First-principles data

We ran harmonic transition-state theory on RPBE//rev-vdW-DF2 on the reaction MoO2I2* → MoOI2* + O* on Mo(321) precovered with 7.2 CO per nm² (1.11 nm² cell) (remark: the layer rearranges into a higher form than its reference, and a lower one may exist; it may split as it lands; the saddle has no imaginary mode on a rigid slab; the surface itself rearranges; may be too fast, as any rise to the separated fragments isn't counted) and found that its log₁₀ of the forward rate constant k$_{f}$ (s⁻¹) at 200 °C is 8.7, its log₁₀ of the forward rate constant k$_{f}$ (s⁻¹) at 300 °C is 9.4 and its log₁₀ of the forward rate constant k$_{f}$ (s⁻¹) at 400 °C is 9.9. We ran harmonic transition-state theory on r2SCAN+rVV10//rev-vdW-DF2 on the reaction Ir(MeCp)(cod)* → Ir(cod)* + (MeCp)* on Ir(211) precovered with 7.7 CO per nm² (1.82 nm² cell, cod: 1,5-cyclooctadiene) (remark: the same calculation in rev-vdW-DF2 missed its lab check on clean surfaces' barriers; no saddle, and the path may rise further; may be too fast, as any rise to the separated fragments isn't counted) and found that its log₁₀ of the forward rate constant k$_{f}$ (s⁻¹) at 200 °C is 4.3, its log₁₀ of the forward rate constant k$_{f}$ (s⁻¹) at 300 °C is 5.5, its log₁₀ of the forward rate constant k$_{f}$ (s⁻¹) at 400 °C is 6.3 and its log₁₀ of the reaction probability per gas-surface collision at 300 °C, without blocking by the layer is 0.0. When dissociation of adsorbed cyclo[C(CH$_{2}$CH$_{3}$)(SiI$_{2}$)CHCHCHCH] into adsorbed cyclo[C(CH$_{2}$CH$_{3}$)(SiI)CHCHCHCH] and adsorbed I on the Ni/Si-terminated NiSi(010) slab (axis convention b < a < c) is calculated with harmonic transition-state theory on rev-vdW-DF2 (remark: this method missed its lab check on barriers), the log₁₀ of the forward rate constant k$_{f}$ (s⁻¹) at 200 °C is 9.7, the log₁₀ of the forward rate constant k$_{f}$ (s⁻¹) at 300 °C is 10.2, the log₁₀ of the forward rate constant k$_{f}$ (s⁻¹) at 400 °C is 10.5 and the common logarithm of the rate constant of the back reaction in s⁻¹ per site, at 300 °C and unit coverages is 7.1. When the reaction CH3* → CH2* + H* on Co/Si-terminated CoSi(100) precovered with 6.8 CH3 per nm² (1.17 nm² cell) is calculated with harmonic transition-state theory on RPBE//rev-vdW-DF2 (remark: the layer rearranges into a higher form than its reference, and a lower one may exist), the log₁₀ of the forward rate constant k$_{f}$ (s⁻¹) at 200 °C is 8.1, the log₁₀ of the forward rate constant k$_{f}$ (s⁻¹) at 300 °C is 8.9, the log₁₀ of the forward rate constant k$_{f}$ (s⁻¹) at 400 °C is 9.5 and the common logarithm of the rate constant of the back reaction in s⁻¹ per site, at 300 °C and unit coverages is 11.5.